In2AlP2Sb (Imm2) (uniaxially strained by +2% along [001], zero transverse strain) was studied in PBEsol, where its E_strain equals 2.830 meV atom⁻¹ and its longitudinal stress in uniaxial tension (+) or compression (−) equals 1.725 GPa.

InAlP2 (P-4m2) (uniaxially strained by -3% along [001], zero transverse strain) was studied in MACE-MPA-0 (machine-learned potential), where its E_strain equals 8.197 meV atom⁻¹ and its longitudinal stress in uniaxial tension (+) or compression (−) equals -3.732 GPa.

Within PBE+D3(BJ), WMoS3Se (P3m1) (biaxially strained by -4.5% in the (0001) plane) is found to have an E_strain of 68.67 meV atom⁻¹ and a mean in-plane stress (negative in compression) of -14.76 GPa.

Ru3AuAlB7 (Pm) (biaxially strained by +1% in the (001) plane) was studied in PBEsol (remark: doubtful), where its E_strain equals 1.992 meV atom⁻¹.

Within PBEsol+D3(BJ), Mg6SeTe5 (Cmmm) (biaxially strained by +2.4% in the (001) plane) is found to have an E_strain of 9.959 meV atom⁻¹ and a mean in-plane stress (negative in compression) of 2.745 GPa.

YNi2B2C (I4/mmm) (+3% biaxial strain in the (110) plane) was studied in MACE-MPA-0 (machine-learned potential), where its E_strain equals 20.67 meV atom⁻¹ and its mean in-plane stress (negative in compression) equals 9.604 GPa.

CdZn5O6 (Cm) (biaxially strained by +2.4% in the (100) plane) was studied in LDA (remark: doubtful), where its E_strain equals 9.226 meV atom⁻¹.

antiperovskite Ca3SnO (shear strain of +1.2% between the [001] and [110] directions) was studied in r²SCAN+D3(BJ), where its E_strain equals 0.571 meV atom⁻¹ and its shear stress component equals 0.688 GPa.

Within r²SCAN, rocksalt silver chloride (Fm-3m) (uniaxial [001] strain of -1.5%) is found to have an E_strain of 0.633 meV atom⁻¹ and a longitudinal stress in uniaxial tension (+) or compression (−) of -0.644 GPa.

Within PET-OMAD-S (machine-learned potential), Na2MgGeO4 (C2/m) (biaxially strained by +3% in the (001) plane) is found to have an E_strain of 13.04 meV atom⁻¹ and a mean in-plane stress (negative in compression) of 6.293 GPa.

Within PET-OMat-S (machine-learned potential), NaLiNb2O6 (R3) (biaxially strained by -2% in the (11-20) plane) is found to have an E_strain of 5.886 meV atom⁻¹ and a mean in-plane stress (negative in compression) of -4.078 GPa.

Sc2InN3 (I4/mmm) (uniaxial [110] strain of -0.75%) was studied in PBEsol, where its E_strain equals 0.730 meV atom⁻¹ and its longitudinal stress in uniaxial tension (+) or compression (−) equals -2.415 GPa.

Within PET-MAD-S 1.6 (machine-learned potential), orthorhombic MgGeN2 (Pna21) (+2% biaxial strain in the (100) plane) is found to have an E_strain of 9.066 meV atom⁻¹ and a mean in-plane stress (negative in compression) of 6.010 GPa.

Within PBE, a two-dimensional crystal of HfTiSe2Te2 (uniaxial strain εxx = +1.5%, x ∥ shortest lattice vector) is found to have an E_strain of 0.965 meV atom⁻¹ and a uniaxial stress as force per unit width (positive for tension) of 0.710 N/m.

Within PET-OMat-S (machine-learned potential), Ta2NbCN2 (Pm) (+3% biaxial strain in the (100) plane, other dimensions held) is found to have an E_strain of 43.33 meV atom⁻¹ and a mean in-plane stress (negative in compression) of 17.83 GPa.

Within PET-OMat-S (machine-learned potential), a two-dimensional crystal of PdTaNbSe6 (biaxial strain ε∥ = +1.2%) is found to have an E_strain of 2.728 meV atom⁻¹ and a mean normal membrane stress (tension positive) of 0.975 N/m.